DFT results

At the derived from HSE06, and from a hydrogen-like model (on r²SCAN's band mass), and from the study of a defect (r²SCAN, against HSE06's band edges) level, Zn at the Cu position (Zn(Cu)) in ordered CuGaTe0.5S1.5 [C2] shows a defect formation energy of the ionised donor at the conduction band edge of 1.33 eV.

At the derived from HSE06, and from a hydrogen-like model (on r²SCAN's band mass), and from the study of a defect (r²SCAN, against HSE06's band edges) level, Cl at the S position (Cl(S)) in ordered CdSe0.25S0.75 [R-3m] shows a defect formation energy of the ionised donor at the conduction band edge of -0.44 eV.

According to derived from HSE06, and from the study of a defect (r²SCAN+rVV10, against HSE06's band edges), F on O's site in Sb2O3 [Fd-3m] has a defect formation energy of the ionised donor at the conduction band edge of 2.12 eV.

According to derived from HSE06, and from a hydrogen-like model (on r²SCAN's band mass), and from the study of a defect (r²SCAN, against HSE06's band edges), In on Cd's site in CuCd2GaS4 [P2] has a defect formation energy of the ionised donor at the conduction band edge of 0.30 eV.

According to derived from HSE06, and from the study of a defect (r²SCAN, against HSE06's band edges, with one trapped carrier's self-interaction removed), In at the Cd position (In(Cd)) in MgCd2Te3 [Imm2] has a defect formation energy of the ionised donor at the conduction band edge of 1.07 eV.

According to derived from HSE06, and from a hydrogen-like model (on r²SCAN's band mass), and from the study of a defect (r²SCAN, against HSE06's band edges), Cd on Ag's site in AgHF2 [P4/mbm] has a defect formation energy of the ionised donor at the conduction band edge of 2.21 eV.

At the derived from HSE06, and from a hydrogen-like model (on r²SCAN's band mass), and from the study of a defect (r²SCAN, against HSE06's band edges) level, P at the Si position (P(Si)) in Ge6Si65Sb4 [R3] shows a defect formation energy of the ionised donor at the conduction band edge of -0.31 eV.

At the derived from HSE06+D3, and from a hydrogen-like model (on r²SCAN's band mass), and from the study of a defect (r²SCAN, against HSE06's band edges) level, F at the O position (F(O)) in NdTiO2N [P2_12_12_1] shows a defect formation energy of the ionised donor at the conduction band edge of 1.58 eV.